Simulation summary

According to r²SCAN-D4//ωB97X-D3(BJ), the gas-phase dissociation CoCp(NH3) → CoCp + NH3 (remark: not checked against measurements) has a bond cleavage energy at 0 K of 1.48 eV. According to CCSD(T)//ωB97X-D3(BJ), the gas-phase dissociation BH2(NMe3) → BH(NMe3) + H (remark: not checked against measurements; a ground state's spin is unsure) has a bond cleavage energy at 0 K of 4.06 eV. According to ωB97M-V//ωB97X-D3(BJ), the gas-phase dissociation Ni(C2H4)(CO) → Ni(C2H4) + CO (remark: not checked against measurements) has a bond cleavage energy at 0 K of 1.80 eV. According to PBE0-D3(BJ)//ωB97X-D3(BJ), the gas-phase dissociation AlCl3(AsH3) → AlCl3 + AsH3 (remark: not checked against measurements) has a bond cleavage energy at 0 K of 0.71 eV. According to CCSD(T)//ωB97X-D3(BJ), the gas-phase dissociation Hf(NMe2) → Hf + NMe2 (remark: not checked against measurements; an atom's spin-orbit lowering may be too small) has a bond cleavage energy at 0 K of 4.02 eV. According to ωB97M-V//ωB97X-D3(BJ), the BI + Cl channel of gas-phase BClI dissociation (remark: not checked against measurements) has a bond cleavage energy at 0 K of 3.67 eV. According to r²SCAN-D4//ωB97X-D3(BJ), the unimolecular gas-phase decomposition of Ir(CO)3(NO) to Ir(CO)3 + NO (remark: not checked against measurements) has a bond cleavage energy at 0 K of 2.38 eV. At the r²SCAN-D4//ωB97X-D3(BJ) level, the SnFI + I channel of gas-phase SnFI2 dissociation (remark: not checked against measurements) shows a bond cleavage energy at 0 K of 1.01 eV. According to ωB97M-V//ωB97X-D3(BJ), the gas-phase dissociation GeH3(NEtMe) → GeH2(NEtMe) + H (remark: not checked against measurements) has a bond cleavage energy at 0 K of 3.33 eV. At the r²SCAN-D4//ωB97X-D3(BJ) level, the unimolecular gas-phase decomposition of GaO(OH) to GaO + OH (remark: not checked against measurements) shows a bond cleavage energy at 0 K of 3.64 eV. According to PBE0-D3(BJ)//ωB97X-D3(BJ), the gas-phase dissociation IrCp(CO)(PMe3) → IrCp(PMe3) + CO (remark: not checked against measurements) has a bond cleavage energy at 0 K of 3.31 eV. At the r²SCAN-D4//ωB97X-D3(BJ) level, the gas-phase dissociation Ru(cod)(CO)3 → Ru(cod)(CO)2 + CO (cod: 1,5-cyclooctadiene) (remark: not checked against measurements) shows a bond cleavage energy at 0 K of 1.53 eV. At the PBE0-D3(BJ)//ωB97X-D3(BJ) level, the Si(NH2) + Cl channel of gas-phase SiCl(NH2) dissociation (remark: not checked against measurements) shows a bond cleavage energy at 0 K of 4.45 eV. At the ωB97M-V//ωB97X-D3(BJ) level, the gas-phase dissociation AlH2(nBu) → AlH(nBu) + H (remark: not checked against measurements) shows a bond cleavage energy at 0 K of 3.69 eV. At the B2GP-PLYP-D3(BJ)//ωB97X-D3(BJ) level, the gas-phase dissociation i-C3F7I → CF3CICF3 + F (parent molecule: heptafluoro-2-iodopropane) (remark: not checked against measurements) shows a bond cleavage energy at 0 K of 4.32 eV. At the ωB97M-V//ωB97X-D3(BJ) level, the CH3 + O channel of gas-phase OCH3 dissociation (parent molecule: methoxy radical) (remark: not checked against measurements) shows a bond cleavage energy at 0 K of 3.94 eV. According to ωB97M-V//ωB97X-D3(BJ), the gas-phase dissociation SiH3(SiMe3) → SiH3 + SiMe3 (remark: not checked against measurements) has a bond cleavage energy at 0 K of 3.41 eV. At the B2GP-PLYP-D3(BJ)//ωB97X-D3(BJ) level, the gas-phase dissociation TiCl(OMe) → TiCl + OCH3 (remark: not checked against measurements) shows a bond cleavage energy at 0 K of 4.95 eV. According to PBE0-D3(BJ)//ωB97X-D3(BJ), the VS + S channel of gas-phase VS2 dissociation (remark: not checked against measurements) has a bond cleavage energy at 0 K of 3.83 eV. At the B2GP-PLYP-D3(BJ)//ωB97X-D3(BJ) level, the gas-phase dissociation ZnMe(NHMe) → ZnMe + NHMe (remark: not checked against measurements) shows a bond cleavage energy at 0 K of 3.24 eV. At the r²SCAN-D4//ωB97X-D3(BJ) level, the unimolecular gas-phase decomposition of GaCl2(NSi2H6) to GaCl2 + NSi2H6 (remark: not checked against measurements) shows a bond cleavage energy at 0 K of 3.64 eV. At the CCSD(T)//ωB97X-D3(BJ) level, the gas-phase dissociation SiMe(OH)3 → Si(OH)3 + CH3 (remark: not checked against measurements) shows a bond cleavage energy at 0 K of 4.15 eV. At the ωB97M-V//ωB97X-D3(BJ) level, the gas-phase dissociation StBu → (CH3)2CS + CH3 (parent molecule: tert-butanethiyl radical) (remark: not checked against measurements) shows a bond cleavage energy at 0 K of 1.35 eV. At the B2GP-PLYP-D3(BJ)//ωB97X-D3(BJ) level, the TiCl + O channel of gas-phase TiOCl dissociation (remark: not checked against measurements) shows a bond cleavage energy at 0 K of 7.16 eV.